gas-phase dissociative electron attachment e⁻ + Zr(allyl)Cl3 → ZrCl3⁻ + allyl by B2GP-PLYP-D3(BJ)//ωB97X-D3(BJ) (remark: not checked against measurements; a ground state's spin is unsure; spin-contaminated) → thermodynamic energy threshold E_thr at 0 K 1.55 eV
gas-phase dissociative ionization e⁻ + AlMe3(OH2) → AlMe2(OH2)⁺ + CH3 + 2 e⁻ by ωB97M-V//ωB97X-D3(BJ) (remark: not checked against measurements) → thermodynamic energy threshold E_thr at 0 K 8.59 eV
gas-phase dissociative ionization e⁻ + AlMe(NEtMe) → AlMe + NEtMe⁺ (rearranged) + 2 e⁻ by r2SCAN-D4//ωB97X-D3(BJ) (remark: not checked against measurements) → thermodynamic energy threshold E_thr at 0 K 7.83 eV
the gas-phase dissociative electron attachment e⁻ + TiCl3I → TiCl2I⁻ + Cl by ωB97M-V//ωB97X-D3(BJ) (remark: not checked against measurements; unsure, as CCSD(T) disagrees) → thermodynamic energy threshold E_thr at 0 K 1.17 eV
gas-phase dissociative electron attachment e⁻ + BH(OiPr) → B(OiPr) + H⁻ by r2SCAN-D4//ωB97X-D3(BJ) (remark: not checked against measurements) → thermodynamic energy threshold E_thr at 0 K 1.94 eV
gas-phase dissociative ionization e⁻ + P(OEt) → P⁺ + OEt + 2 e⁻ by ωB97M-V//ωB97X-D3(BJ) (remark: not checked against measurements; a structure keeps a stray imaginary mode) → thermodynamic energy threshold E_thr at 0 K 13.56 eV
gas-phase dissociative ionization e⁻ + GeH3(vinyl) → GeH2(vinyl) + H⁺ + 2 e⁻ by CCSD(T)//ωB97X-D3(BJ) (remark: not checked against measurements) → thermodynamic energy threshold E_thr at 0 K 17.14 eV
the gas-phase dissociative ionization e⁻ + AlMe2(AsH3) → AlMe(AsH3)⁺ + CH3 + 2 e⁻ by CCSD(T)//ωB97X-D3(BJ) (remark: not checked against measurements) → thermodynamic energy threshold E_thr at 0 K 8.86 eV
gas-phase electron-impact dissociative ionization W(CO)5(OH2) + e⁻ → CO⁺ + W(CO)4(OH2) + 2e⁻ by ωB97M-V//ωB97X-D3(BJ) (remark: not checked against measurements) → thermodynamic energy threshold E_thr at 0 K 15.78 eV
dissociative electron capture by Sc(OH)2 in the gas phase giving Sc(OH) + OH⁻ by ωB97M-V//ωB97X-D3(BJ) (remark: not checked against measurements; spin-contaminated) → thermodynamic energy threshold E_thr at 0 K 3.35 eV
the gas-phase dissociative ionization e⁻ + PbMe → Pb⁺ + CH3 + 2 e⁻ by PBE0-D3(BJ)//ωB97X-D3(BJ) (remark: not checked against measurements) → thermodynamic energy threshold E_thr at 0 K 8.61 eV
the gas-phase dissociative ionization e⁻ + Fe(CO)3(OH2) → Fe(CO)2(OH2) + CO⁺ + 2 e⁻ by PBE0-D3(BJ)//ωB97X-D3(BJ) (remark: not checked against measurements) → thermodynamic energy threshold E_thr at 0 K 15.50 eV
gas-phase ion-pair dissociation e⁻ + CH2Cl → CHCl⁺ + H⁻ + e⁻ by CCSD(T)//ωB97X-D3(BJ) (remark: not checked against measurements) → thermodynamic energy threshold E_thr at 0 K 12.73 eV
electron-impact dissociative attachment of GaClI2 gas forming GaClI and I⁻ by CCSD(T)//ωB97X-D3(BJ) (remark: not checked against measurements) → thermodynamic energy threshold E_thr at 0 K -0.11 eV
Br-atom loss on electron ionization of gaseous CoBr(CO) (products: Co(CO)⁺ + Br + 2 e⁻) by CCSD(T)//ωB97X-D3(BJ) (remark: not checked against measurements) → thermodynamic energy threshold E_thr at 0 K 11.02 eV
electron-attachment-induced CO loss from gas-phase Mo(CO)2(PF3) giving Mo(CO)(PF3)⁻ by PBE0-D3(BJ)//ωB97X-D3(BJ) (remark: not checked against measurements) → thermodynamic energy threshold E_thr at 0 K 1.29 eV
gas-phase ion-pair formation e⁻ + SnH2Et → SnH2⁻ + C2H5⁺ + e⁻ by PBE0-D3(BJ)//ωB97X-D3(BJ) (remark: not checked against measurements) → thermodynamic energy threshold E_thr at 0 K 8.50 eV
gas-phase ion-pair formation e⁻ + Se(OMe) → Se⁻ + OCH3⁺ (rearranged) + e⁻ by r2SCAN-D4//ωB97X-D3(BJ) (remark: not checked against measurements) → thermodynamic energy threshold E_thr at 0 K 7.72 eV
the gas-phase ion-pair formation e⁻ + HfCl3(OAc) → HfCl3⁺ + OAc⁻ + e⁻ by ωB97M-V//ωB97X-D3(BJ) (remark: not checked against measurements) → thermodynamic energy threshold E_thr at 0 K 10.31 eV
gas-phase dissociative ionization e⁻ + GaMeCl → GaMe⁺ + Cl + 2 e⁻ by B2GP-PLYP-D3(BJ)//ωB97X-D3(BJ) (remark: not checked against measurements) → thermodynamic energy threshold E_thr at 0 K 10.69 eV
electron-impact dissociative attachment of YH2(NH2) gas forming YH(NH2) and H⁻ by B2GP-PLYP-D3(BJ)//ωB97X-D3(BJ) (remark: not checked against measurements) → thermodynamic energy threshold E_thr at 0 K 2.45 eV
reaction Ru(CO)4(PH3)(g) + e⁻ → Ru(CO)4⁺(g) + PH3(g) + 2e⁻ by B2GP-PLYP-D3(BJ)//ωB97X-D3(BJ) (remark: not checked against measurements) → thermodynamic energy threshold E_thr at 0 K 9.19 eV
dissociative electron capture by SiF2(NCO) in the gas phase giving SiF2 + NCO⁻ by CCSD(T)//ωB97X-D3(BJ) (remark: not checked against measurements) → thermodynamic energy threshold E_thr at 0 K -0.62 eV
the gas-phase ion-pair formation e⁻ + GaH2(SiMe3) → GaH(SiMe3)⁺ + H⁻ + e⁻ by PBE0-D3(BJ)//ωB97X-D3(BJ) (remark: not checked against measurements) → thermodynamic energy threshold E_thr at 0 K 8.43 eV